Computed values

| Compound | Symmetry | System | Functional | Remark | ΔE_sub [eV] |
|---|---|---|---|---|---|
| BaMgAsH | P3m1 | Ge substituting for As, 1 in 9 | r2SCAN+D3(BJ) | - | 2.3 |
| Ga3Mg3Pd2Rh | P-62m | point defect Cd_Mg, 1 in 9 | DFT (r2SCAN) | - | 0.6 |
| Ir2Zr | I41/amd | point defect Ta_Zr, 1 in 8 | r2SCAN+SOC | doubtful: it includes the strain energy of another functional's geometry | 0.3 |
| Ag2BiBr6Na | R3 | point defect Pt_Na, 1 in 4 | DFT (LDA) | doubtful: it includes the strain energy of another functional's geometry | 4.5 |
| beta-CuPd | - | point defect Ru_Cu, 1 in 16 | DFT (r2SCAN) | - | 1.1 |
| Co3Si | P63/mmc | point defect Pb_Co, 1 in 18 | DFT (LDA) | doubtful: it includes the strain energy of another functional's geometry | 3.9 |
| Cs2SnTe4Zn | I-42m | point defect Ga_Sn, 1 in 4 | DFT-PBEsol | - | 0.4 |
| beta-magnesium molybdate | - | point defect W_Mo (site 2 of 2), 1 in 4 | DFT (r2SCAN) | - | -0.7 |